Crystal, Symmetry, System, Theory, Result
MgCd2PAs, P3m1, "(11-20) surface, 4.2 Å film", PBEsol, specific surface energy 0.60 J/m^2
AuAg2, P-3m1, "In substitutional on Ag (In_Ag), x_In = 5.56%", PBE, lattice parameter a 2.948 Å; c 7.171 Å; avg. dopant–NN distance (12 neighbors) 2.959 Å; ΔV/V (per-atom volumes) 0.873 %
TiTaMo2Si8, C222, "neutral interstitial H (H_i), 24 atoms/cell", r2SCAN, maximum host-atom displacement 0.236 Å
Ta3VNb2N6, P31m, -, TPSS, calculated band-gap energy 0.00 eV
ZrNbCN, R3m, -, MACE-MPA-0 (machine-learned potential), formation enthalpy -1.09 eV/atom
FeCoNi, Imm2, "(010) face, t_film = 3.5 Å", MACE-MPA-0 (machine-learned potential), specific surface energy 2.22 J/m^2
ordered Hf0.4Zr0.6S2, -, "As substitutional on S (As_S) (site 1 of 5) in a sheet, x_As = 10%", r2SCAN, thickness between the outermost atoms 3.209 Å; avg. dopant–NN distance (3 neighbors) 2.722 Å; per-atom area change ΔA/A0 -0.178 %
CdAsP, I212121, -, r2SCAN, mean nearest-neighbour (NN) distance of phosphorus for a coordination number of 4 2.475 Å